formula  symmetry  functional  remark  result
(10-10)-oriented Be4Se3S surface  P3m1  r²SCAN  -  surface energy 0.51 J/m²
YAl7Cr8Sb8O48  Cmm2  r2SCAN+U  -  formation energy -2.27 eV per atom
AlSbO4  P21212  r2SCAN+rVV10  -  computed band gap 2.93 eV
Cd3Sb2I6  P-3m1  r2SCAN+rVV10  -  bulk modulus 19 GPa
CoFe4Se4  I4/m  r²SCAN  -  bulk modulus 68 GPa
W10FeAl  P3m1  r²SCAN  -  formation energy 0.05 eV per atom
MgCdAuI5  C2/m  r2SCANh  -  computed band gap 2.81 eV
Se2S  C2  HSE  -  volume 33.7 Å³ per atom
Y6ZrTe8  P-1  r²SCAN  -  shear modulus 30 GPa; Young's modulus 75 GPa
PbO2  P4/nmm  r²SCAN  -  net magnetic moment 0.00 μB per atom
Ag32O16N16SeS7  P1  r2SCANh  -  volume 15.2 Å³ per atom
Sb4TeSe5  R-3m  r2SCAN+rVV10  -  volume 28.1 Å³ per atom
(01-11)-oriented AgAu2TaTe4 surface  P3m1  r2SCAN+rVV10  perhaps lowered by a distortion  surface energy 0.34 J/m²
YCuMg3S5  C2/m  r²SCAN  -  bulk modulus 79 GPa
LaRu2SbN  Cmcm  r²SCAN  -  bulk modulus 149 GPa
LaSc7In8F48  R3  r2SCAN0  -  formation energy -3.65 eV per atom
Sr3Ga3Ge2SbO14  P321  HSE  -  computed band gap 5.05 eV
Ni3(Se2O7)(SeO4)2  C2/c  r2SCAN+U+rVV10  -  volume 12.7 Å³ per atom
(001)-oriented Ca4TeO7 surface  P21  r²SCAN  -  adsorption energy of whole H2 in r2SCAN -0.11 eV
Ir7CuGe8  Pm  r²SCAN  -  net magnetic moment 0.00 μB per atom
(10-2)-oriented Tm2OS2 surface  P21/c  band alignment in G0W0 (on r2SCAN's bands)  4f levels left out  ionisation energy by G0W0 6.84 eV; electron affinity by G0W0 2.60 eV; barrier for holes from rutile TiO2 by G0W0 -1.32 eV; limiting barrier from rutile TiO2 by G0W0 -1.32 eV; barrier for electrons from rutile TiO2 by G0W0 at the most stable face 2.17 eV
CoTa2F12·2H2O  P1  r2SCAN+rVV10  -  largest atomic moment 2.56 μB; magnetisation 0.00 T; lead of parallel spins over the best other order -2 meV per magnetic atom
BaCu2Ga  R-3m  GGA-PBEsol  -  volume 21.8 Å³ per atom
cubic perovskite AgMgF3  Pm-3m  HSE  -  computed band gap 4.24 eV